Calculations on Pd2 Sc1 Si2 (P4/nmm, no. 129) with r²SCAN yield an Im ε<sub>inter</sub> at ħω = 0.5 eV of 44, an Im ε<sub>inter</sub> at ħω = 0.75 eV of 22, an Im ε<sub>inter</sub> at ħω = 1 eV of 22, an Im ε<sub>inter</sub> at ħω = 1.25 eV of 20, an Im ε<sub>inter</sub> at ħω = 1.5 eV of 17 and an Im ε<sub>inter</sub> at ħω = 2 eV of 16. Calculations on Heusler InCu2Tb with r²SCAN yield an Im ε<sub>inter</sub> at ħω = 0.5 eV of 16, an Im ε<sub>inter</sub> at ħω = 0.75 eV of 24, an Im ε<sub>inter</sub> at ħω = 1 eV of 27, an Im ε<sub>inter</sub> at ħω = 1.25 eV of 22, an Im ε<sub>inter</sub> at ħω = 1.5 eV of 18 and an Im ε<sub>inter</sub> at ħω = 2 eV of 16. With r²SCAN, we obtain for Mg3 Pd12 Zr1 (P4/mmm, no. 123) an Im ε<sub>inter</sub> at ħω = 0.5 eV of 101, an Im ε<sub>inter</sub> at ħω = 0.75 eV of 46, an Im ε<sub>inter</sub> at ħω = 1 eV of 23, an Im ε<sub>inter</sub> at ħω = 1.25 eV of 17, an Im ε<sub>inter</sub> at ħω = 1.5 eV of 17 and an Im ε<sub>inter</sub> at ħω = 2 eV of 26. Calculations on Ga1 Sn1 V6 (Pm-3, no. 200) with r²SCAN yield an Im ε<sub>inter</sub> at ħω = 3 eV of 20 and an Im ε<sub>inter</sub> at ħω = 5 eV of 9.1.